Calculated properties

* ZnInGaO4 (R3m), vacancy on O's site, ordered model, (3 Ga + 1 Zn)-coordinated O site, charge +2, no free-carrier scattering, 1e20 defects/cm³: r2SCAN + T-matrix and Boltzmann transport (remark: this method missed its lab check on dopants that give free carriers; the defect's scattering is probably a little low; the change in the bonds probably reaches beyond the atoms calculated; the real, disordered material conducts heat much less well; a lower structure may have been missed; this charge state may not be the stable one) phonon thermal conductivity parallel to the c-axis at T = 300 K 15.3 W/m-K
* reaction Hf(MeCp)2(NH2)* → Hf(MeCp)(NH2)* + (MeCp)* on Hf/N-terminated HfN(100): harmonic transition-state theory on optB88-vdW//rev-vdW-DF2 (remark: the same calculation in rev-vdW-DF2 missed its lab check on barriers; only an estimate, as no saddle converged) log10(k_f/s⁻¹) at 200 °C 12.5, log10(k_f/s⁻¹) at 300 °C 12.7, log10(k_f/s⁻¹) at 400 °C 12.9, log10 of the reverse reaction rate per site in s⁻¹ at unit coverages and 300 °C 5.1